amorphous indium gallium zinc oxide with an atomic ratio of In:Ga:Zn = 5:1:6, O atom (bonded to 2 In and 1 Zn; 2.89 Å from the defect) at an O vacancy holding one H (charge +1; as H on metal; the missing O was bonded to 3 In; nearest metals In at 2.1 Å, In at 2.3 Å, In at 2.6 Å, In at 2.9 Å and In at 3.3 Å); DFT (r2SCAN) (remark: not checked against measurements; a learned potential made the glass; without the cell's charged background, about 0.2 eV higher per unit of positive charge; with the core hole its sign may differ); O 1s binding energy shift in the initial-state approximation, relative to the O mean in the pristine film: 0.02 eV; O 1s binding energy shift in the initial-state approximation, relative to the same atom without the defect: 0.15 eV
bare TiN(100), O atom (in O3Ru; bonded to Ru, and to Ti of the surface; one of 3 alike) of the adsorbed product of the step RuO4 → RuO3* + O*, coverage 0.86 per nm²; r²SCAN ΔSCF on r²SCAN+rVV10 geometries (remark: its lab check passed, but had no case like this; may be in another magnetic state; the product may have lower forms); O 1s core-level binding energy relative to EF (calibrated against one experimental peak): 529.28 eV
wurtzite Al0.67Sc0.33N with Ga on 50% of the cation sites, stress-free, one quasi-random Ga24Sc16Al8N48 cell, single domain; hybrid DFT (HSE06) (remark: the same calculation in r2SCAN+rVV10 missed its lab check); piezoelectric modulus d33: 12.9 pm/V; piezoelectric modulus d31: -5.0 pm/V; piezoelectric modulus d15: -2.8 pm/V; thin-film piezoelectric coefficient d33,f along c, substrate-clamped: 7.68 pm/V
Hi⁺ bonded to O at the 180° domain boundary on the (100) plane in polar Pca2₁ HfO2, with the tetragonal pattern reversed and the polar layers in register, charge +1, defect at (0.25, 0.25, 0.25) of the non-polar parent's cell, 4-fold O site, one defect per 51 Å² of wall, wall moving with oxygen crossing the cation plane; HSE06 on r²SCAN+rVV10 geometries (remark: not checked against measurements); clean-wall barrier for an equal wall area: 0.097 eV